Computed values

According to r2SCAN, rhombohedral Ta₂Zn₃Al in R-3m has a magnetization M of 0.0 μB/atom.

At the PBE level, orthorhombic CsCuSe in Cmcm shows a magnetization M of 0.0 μB/atom.

According to r2SCAN+U+rVV10, CoB2O3F2 in Cm has a magnetization M of 0.0 μB/atom.

At the r2SCAN level, hexagonal AgAlAsCl₇ in P6₃mc shows a magnetization M of 0.0 μB/atom.

At the r2SCAN level, FeIrS4 in P21/c (remark: the magnetic order is undecided) shows a magnetization M of 0.1 μB/atom.

At the r2SCAN+rVV10 level, tetragonal Cs₂CoMnO₄ in I-4 shows a magnetization M of 0.0 μB/atom.

According to r2SCAN+rVV10, monoclinic PbCdIn₂Te₄ in C2 has a magnetization M of 0.0 μB/atom.

At the r2SCAN level, hexagonal LiSc₃Al₃Si₂ in P-62m shows a magnetization M of 0.0 μB/atom.

According to PBE0, rhombohedral calcium hafnium oxide in R3c has a magnetization M of 0.0 μB/atom.

According to PBE, orthorhombic CeRu₂Al₅ in Immm has a magnetization M of 0.0 μB/atom.

At the r2SCAN level, cubic Ba₃Ir₄Ge₄ in I-43m shows a magnetization M of 0.0 μB/atom.

According to PBE, orthorhombic Sc₂NiGe in Pnma has a magnetization M of 0.0 μB/atom.

At the r2SCAN+U level, triclinic Fe₂(SO₄)₂F₃ in P-1 shows a magnetization M of 0.0 μB/atom.

According to r2SCAN, orthorhombic CsCu₂Cl₃ in Cmcm has a magnetization M of 0.0 μB/atom.

At the PBE level, orthorhombic Zr₃FeB₄ in Pmmm shows a magnetization M of 0.1 μB/atom.

According to r2SCAN+U, tetragonal Cs₄Rb₃Fe₂F₁₁ in I4mm has a magnetization M of 0.0 μB/atom.

At the r2SCAN level, chalcopyrite silver aluminum disulfide shows a magnetization M of 0.0 μB/atom.

At the r2SCAN level, α-NaMnO2 in C2/m shows a magnetization M of 0.0 μB/atom.

According to r2SCAN, tetragonal magnesium diazide in P-4n2 has a magnetization M of 0.0 μB/atom.

According to r2SCAN, hexagonal TiBeC in P6₃/mmc has a magnetization M of 0.0 μB/atom.

At the r2SCAN level, orthorhombic V₄NiZnB₄ in Pmm2 shows a magnetization M of 0.0 μB/atom.

According to HSE06+D3, monoclinic ordered Zr₀.₅Ti₀.₅S₂ in P2/m has a magnetization M of 0.0 μB/atom.

At the r2SCAN+rVV10 level, Sr3BiO3Cl3 in Pnma shows a magnetization M of 0.0 μB/atom.

At the r2SCAN+rVV10 level, tetragonal RaPtI₆ in P4₂/m shows a magnetization M of 0.0 μB/atom.

At the r2SCAN+rVV10 level, orthorhombic BeSbF₅ in Pnma shows a magnetization M of 0.0 μB/atom.

According to r2SCAN+rVV10, rhombohedral (H₃O)Cl₃ in R3m has a magnetization M of 0.0 μB/atom.

According to PBE, tetragonal Cs₂CdO₂ in I4/mmm has a magnetization M of 0.0 μB/atom.

According to r2SCAN, Lu2Ag2Tl in P4/mbm has a magnetization M of 0.0 μB/atom.

According to r2SCAN+rVV10, orthorhombic CsCu₄Sb₂ in Cmmm has a magnetization M of 0.0 μB/atom.

According to r2SCAN, trigonal Mg₂Pt₂In in P-3m1 has a magnetization M of 0.0 μB/atom.

According to r2SCAN, monoclinic Ag₅Fe₃Al₂O₁₀ in Pm has a magnetization M of 0.0 μB/atom.

According to r2SCAN+rVV10, tetragonal Ba₄(Se₂)(SeH)₂F₄ in I4/mmm has a magnetization M of 0.0 μB/atom.